Computed values

| crystal | space group | system | functional | remark | result |
|---|---|---|---|---|---|
| bare NiAl(110) | - | B atom (in B2H5; bonded to 3 H and B, and to 2 Ni and Al of the surface) of reacted B2H6 (split into B2H5 (on Al and Ni) and H (on Ni)), coverage 1.08 per nm² | RPBE ΔSCF on r2SCAN+rVV10 geometries | not checked against measurements; other products may be lower | ΔBE(B 1s) vs. B bonded to 4 H and B in B2H6(g) after adding Φ of the adsorbate-free surface -2.97 eV |
| gas-phase dissociation SnCl2(OEt)⁻ → SnCl2⁻ + OEt | - | - | ωB97M-V//ωB97X-D3(BJ) | not checked against measurements; a structure keeps a stray imaginary mode | ΔE of dissociation at 0 K 3.50 eV |
| Ta(NMe2)5 adsorbed on bare RuAl(110) | - | coverage 1.00 per nm², reacted: split into TaC8H24N4 (on Al and Ru), C2H5N (on Al and Ru) and H (on Ru), 1 Ta-N and 1 C-H bonds opened | r2SCAN+rVV10 | this method missed its lab check; other products may be lower | reaction energy for chemisorption from the gas, with reaction at the surface (negative = exothermic) -3.24 eV |
| bare Cu(111) surface | - | TaCl5 adsorbed on a full inhibitor layer of butanethiol (bound by BuSH → C4H9S* + ½ H2; 6.1 per nm²), 1.48 nm² cell | r2SCAN+rVV10 | not checked against measurements | E_ads of the molecule (negative = bound) -0.52 eV |
| gas-phase reaction Si(OCH3)3(CH2CH2CH3) + Si(O)(OSiH3)3 → Si(OCH2)(OCH3)2(CH2CH2CH3) + Si(OH)(OSiH3)3 | - | second reactant: a molecular model of a non-bridging oxygen, which is an Si-O radical; surface modeled: silica | r2SCAN-D4//ωB97X-D3(BJ) | not checked against measurements | enthalpy of reaction at 298 K -109.5 kJ mol⁻¹ |
| clean TiN(100) surface | - | bis(ethylcyclopentadienyl)ruthenium adsorbed on a full inhibitor layer of ethanol (bound by EtOH → C2H5O* + ½ H2; 6.7 per nm²), 1.78 nm² cell | transition-state theory on r2SCAN+rVV10 | not checked against measurements; with estimated vibrations | decadic logarithm of the molecular desorption rate constant in s⁻¹ at 150 °C 12.1 |
| SF6 on the bare (111) surface of bixbyite In2O3 | - | coverage 0.56 per nm², intact | ωB97M-V//r2SCAN+rVV10 | not checked against measurements | E_ads (negative for stable adsorption) -0.42 eV |
| monoclinic ZrO2 (P21/c) alloyed with Ba and Mo at 6.25% and 6.25% of the metal sites, respectively | - | stress-free, one quasi-random Zr28Ba2Mo2O64 cell | r2SCAN+rVV10 | the monoclinic phase is strongly distorted | mean static relative permittivity at constant strain 24.6; lowest eigenvalue of the clamped static dielectric tensor 19.0; intermediate principal component of the static permittivity tensor (clamped) 26.7; ε_max^S (static, largest principal value) 28.2 |
| aqueous half-reaction [MoO2(H2O)4]²⁺ + e⁻ ⇌ [MoO(OH)2(H2O)3]⁺ | - | - | ωB97M-V/SMD//B3LYP-D4 with 12 explicit outer waters | the method's mean absolute error on like measurements is 0.19 V | E⁰ vs. standard hydrogen electrode 0.54 V |
| gas-phase dissociation Te(OH)(OiPr)⁻ → Te(OiPr) + OH⁻ | - | - | ωB97M-V//ωB97X-D3(BJ) | not checked against measurements | ΔE of dissociation at 0 K 2.22 eV |
| amorphous In-Zn-O with In:Zn = 5:1 | - | O atom (bonded to 3 In; 3.50 Å from the defect) at an O vacancy holding two H (charge +2; as one H on metal and a hydroxyl; the missing O was bonded to 3 In; nearest metals In at 2.1 Å, In at 2.1 Å, In at 2.3 Å, In at 3.4 Å and In at 3.6 Å) | DFT (r2SCAN) | such values missed their lab check; a learned potential made the glass; includes a lasting rearrangement of the glass | NQCC C_Q for ¹⁷O 4.59 MHz; EFG tensor asymmetry 0.63 |
| molybdenite (MoS2) | P6_3/mmc | interstitial ruthenium atom | hybrid DFT (HSE06) | a lower state may be missing; this method missed its lab check on levels | full width at half maximum of the emission band at 300 K for hole capture at charge -1 0.19 eV |
| H-covered GaN(0001) | - | reaction H* + H* → H2(g) (recombinative desorption) at two neighbouring top atoms (Al-H and Ga-H), H on three top atoms in four, 1.05 nm² cell | HSE06-D3(BJ)//r2SCAN+rVV10 | not checked against measurements | energy change of reaction, final state = separated products 2.44 eV; surface reaction energy excluding product desorption 2.08 eV; energy of desorption of the gaseous product 0.36 eV |
| the reaction Al(CH3CH(CH2)CH3)3F* → Al(CH3CH(CH2)CH3)3* + F* on Al/Rh-terminated RhAl(110) | - | - | RPBE//rev-vdW-DF2 | this method puts whole depositions too far uphill | ΔE_rxn (species adsorbed separately) 0.61 eV |
| hydroxylated α-Al2O3(0001) slab carrying 15.3 bridging OH groups per square nanometer of surface | - | Al atom (bonded to O and 2 C, and to O of the surface) of intact adsorbed AlMe2(OiPr), coverage 0.73 per nm² | PBEsol ΔSCF on r2SCAN+rVV10 geometries | not checked against measurements | Al 2p3/2 CLS (ref. Al bonded to O and 2 C in gas-phase DMAI) -2.24 eV |
| dissociation of SnF3I into SnF3 and I in the gas phase | - | - | PBE0-D3(BJ)//ωB97X-D3(BJ) | not checked against measurements | dissociation energy at 0 K 2.46 eV |
| Si(111), with one H on each top Si atom | - | gain peak (mostly the Si-H stretch of SiH bonded to three Si; the higher in wavenumber of 2 such) in the infrared difference spectrum (after less before, reacting groups only, field normal to the surface, 20 cm-1 line width) of the step Si-H* + SiMe3(NMe2) → Si-SiMe3* + HNMe2, 1.2 nm² cell | r2SCAN+rVV10 | the product may have lower forms | harmonic frequency 2178 cm-1 |
| dissociative electron capture by gaseous GaCl2Br to give GaClBr + Cl⁻ | - | - | ωB97M-V//ωB97X-D3(BJ) | not checked against measurements | thermodynamic threshold energy at 0 K 0.48 eV |
| zincblende Si0.5Ge0.5 | F-43m | complex of a vacancy on the silicon sublattice and carbon replacing silicon, an ordered alloy, net spin 1 μB at charge +1 and 0 μB at charge 0 | HISS | the same atoms are lower as another defect; the spin is unsure; may be a broken-symmetry spin state | configuration-coordinate difference ΔQ between the q = +1 and q = 0 equilibrium geometries 1.93 amu^½ Å; maximum atomic displacement between charge states +1 and 0 0.13 Å |
| neutral He atom interacting with a neutral Sr atom in vacuum | - | lowest electronic state found, head-on collision, by centre-of-mass energy | scalar-relativistic MP2 | not checked against measurements | r_min at 1000 eV 0.2491 Å; r_min at 3000 eV 0.1414 Å |
| 4H-CSi | P6_3mc | interstitial tungsten atom, 4H polytype, charge +3, spin 1/2, about Cs symmetry, nucleus: C with 4 Si at 1.83 to 1.90 Å, 3.94 Å from the atom with the most spin, mean of 2 alike | hybrid DFT (HSE06) | - | ¹³C hyperfine tensor eigenvalue with the smallest absolute value 12.7 MHz; intermediate-magnitude principal value of the ¹³C hyperfine tensor 12.7 MHz; largest-magnitude principal value of the ¹³C hyperfine tensor 18.0 MHz; part of the ¹³C hyperfine constant a_iso due to core-electron spin polarization -1.47 MHz |
| LuSi | Cmcm | - | r2SCAN+SOC | not checked against measurements | specific Sharvin conductance, (111) plane 0.572 ×10¹⁵ S/m²; ⟨G/A⟩ in the ballistic limit, averaged over all plane normals 0.469 ×10¹⁵ S/m² |
| Σ5 (310)[001] symmetric tilt grain boundary in bcc Mo | - | pulled along its normal at 0 K with the lateral lattice held, 26-site bicrystal 3.2 Å across at its narrowest with boundaries 13 Å apart | RPBE | not checked against measurements | change in the ideal tensile strength from the perfect crystal's (that being pulled the same way in its smallest cell) -19.5 % |
| hydroxylated rutile SnO2(110), with 4.7 terminal OH and 4.7 bridging OH per nm², after replacing 2.3 OH per nm² by F | - | reaction OH(surface) + HF(g) → F(surface) + H2O(g), 1.29 nm² cell | rev-vdW-DF2//r2SCAN+rVV10 | not checked against measurements; sensitive to the slab's thickness | cumulative average reaction energy up to this coverage, starting from zero -0.19 eV; coverage-averaged reaction energy, 0.8 nm⁻² → this coverage -0.19 eV |
| monoclinic O2Zr | P2_1/c | complex of an interstitial hydrogen atom and nitrogen replacing oxygen, in its lowest form at each charge | DFT (r2SCAN) | not checked against measurements | ΔV_rel (q = +2, EF = EV) 2.9 Å³; ΔV_rel (q = +2, EF = EC) 3.1 Å³; linear strain dependence of the formation energy under in-plane biaxial tension on (001), defect charge +2, Fermi level pinned at the valence band edge -26 meV/%; strain sensitivity of the charged-state formation energy at the VBM, q = +2, uniaxial tensile stress along [100], signed per unit tensile strain 24 meV/% |
| interstitial O2 in a-InGaZnO with In:Ga:Zn = 2:1:3 | - | at a site beside a void where it rests at charge 0 as a triplet O2 molecule, with O bonded to Zn at 2.15 Å, and O bonded to no metal | HISS | a learned potential made the glass; not checked against measurements, and a related check on crystals missed; one site in one model | (2-/0) charge transition level below the CBM 0.76 eV; (-/0) charge transition level below the CBM 1.23 eV; (2-/-) charge transition level below the CBM 0.30 eV |
| near-interface H interstitial in GeO2/Ge(001) | - | 4.2 Å into the Ge from interface 1, bonded to 2 Ge at charge +1, bonded to 1 Ge at charge -1 | hybrid DFT (HSE06) | one site in one model; a metastable level; this method missed its lab check | ε(+1/0) − E_VBM, Ge 0.38 eV; (+1/0) charge transition level below the CBM of Ge 0.29 eV; +1/0 trap level above the valence band edge of amorphous GeO2 3.92 eV; E_CBM(a-GeO2) − ε(+1/0) 1.27 eV |
| substitutional S on the Se site in freestanding 2H-MoSe2 monolayer | - | - | rev-vdW-DF2 | not checked against measurements | formation energy when neutral (from α-S and solid Se) -0.42 eV |
| AlH2(CH2CHCH2)* → AlH(CH2CHCH2)* + H* on Al/Co-terminated CoAl(110) | - | - | r2SCAN+rVV10//rev-vdW-DF2 | the same calculation in rev-vdW-DF2 missed its lab check; the slab's lower magnetic state isn't used | energy barrier for the surface reaction from the adsorbed initial state 0.02 eV; transition-state energy relative to the gas-phase reactant -4.02 eV |
| amorphous HfO2 film surface carrying 6.7 fluorine atoms per nm² | - | 1.19 nm² cell | HSE06-D3(BJ)//r2SCAN+rVV10 | one patch of a glass that a learned potential made; the surface is metastable, as it has a lower form | valence band maximum of the slab relative to vacuum -7.78 eV; lowest empty electronic level of the slab, measured from vacuum -2.34 eV |
| ordered Hf0.5Zr0.5O2 | Pc | complex of an interstitial hydrogen atom and fluorine replacing oxygen, polar orthorhombic phase, Hf and Zr in alternate (001) planes, charge +1, spin 1/2, on the O site with 1 Hf and 2 Zr at a mean 2.11 Å, about C1 symmetry, nucleus: Zr with 7 O at 2.07 to 2.21 Å, 3.34 Å from the atom with the most spin | hybrid DFT (HSE06) | not checked against measurements; this charge is never the stable one | quadrupole interaction constant eQV_zz/h for zirconium-91 14.4 MHz; asymmetry parameter of the electric-field-gradient (EFG) tensor 0.76 |
| a stack of pseudomorphic AlAs on GaAs(001) | - | interface 2 | hybrid DFT (HSE06) | this method missed its lab check | valence band offset (VBM of GaAs less that of AlAs) 0.52 eV |